Simulation summary

compound & case & method & remark & result \\
\hline
gas-phase abstraction Ir(EtCp)(chd) + CH3 → Ir(cyclo[CH2CHCHCHCHCH])(EtCp) + CH4 & chd: 1,3-cyclohexadiene & ωB97M-V//ωB97X-D3(BJ) & this method missed its lab check on transition metals' reaction enthalpies & enthalpy change from reactants to products at 298 K -61.7 kJ mol⁻¹; Gibbs free energy of reaction at 100 °C and 1 bar -64.8 kJ mol⁻¹; Gibbs free energy of reaction at 200 °C and 1 bar -65.6 kJ mol⁻¹; Gibbs free energy of reaction at 300 °C and 1 bar -66.4 kJ mol⁻¹; Gibbs free energy of reaction at 400 °C and 1 bar -67.1 kJ mol⁻¹ \\
amorphous indium gallium zinc oxide with an atomic ratio of In:Ga:Zn = 5:1:6 & In atom (neighbours O at 2.01, 2.08, 2.19, 2.22 and 2.40 Å; nearest metal In at 3.11 Å; 6.75 Å from the defect) at an O vacancy (charge +1; the missing O was bonded to 2 In and 2 Zn; nearest metals In at 1.7 Å, In at 2.1 Å, Zn at 2.4 Å, Zn at 2.7 Å and Zn at 2.9 Å) & HSE06 on r²SCAN geometries & a learned potential made the glass; it may ionize in a larger cell; this form is never the stable one in HSE06 & N$_s$↑ − N$_s$↓ in the atom's PAW sphere 0.001 electrons; n$_p$↑ − n$_p$↓ within the atomic PAW sphere 0.000 electrons; l = 2 spin population in the atom's PAW augmentation sphere 0.000 electrons \\
zero-bias MIM junction of FE Hf$_{0.5}$Zr$_{0.5}$O$_2$(001) (Pca2_1) with Mo(110) on both sides & 8 cation planes thick, ordered alloy, bcc Mo strained to fit the film, abrupt single-domain model, polarization counted from cubic fluorite, polarized from bottom to top, with one O vacancy between cation planes 1 and 2 from the bottom, on a site that is threefold in the bulk, one per 79 Å², neutral cell & r²SCAN+rVV10 & not checked against measurements & uncorrected vacancy formation energy referenced to O$_2$ at 0 K 5.96 eV; defect-induced Bader electron gain of the bottom electrode's own atoms 0.42; number of electrons donated by the defect to the top electrode's own atoms (Bader analysis) 0.03 \\
a-SiO$_2$ (4.1 Si-CH$_3$/nm²) & etch step (*O)3Si(CH3) + H2O(g) → (*O)3Si(OH) + CH4(g) (H2O replacing CH3), at the silicon atom originally bound to oxygen at 1.61, 1.64 and 1.66 Å and to carbon at 1.84 Å, with the 1.84 Å bond being cleaved, 1.45 nm² slab model & r²SCAN+rVV10 & may include the release of crowding strain; one patch of a glass that a learned potential made; one site of one small amorphous model & d(Si–O) of the new bond in the product 1.62 angstrom \\